First-principles data

According to r2SCAN+rVV10, the reaction Ag* + Cl* + CH4(g) → Ag vacancy + Ag(CH3)(g) + HCl(g) at a top Ag atom (originally bonded to 4 Cl) on (100) AgCl (1.81 nm^2 surface supercell) (remark: this method missed its lab check on which materials etch; the whole slab distorted, so it may not be the real surface) has an energy of the overall reaction per atom removed of 4.55 eV.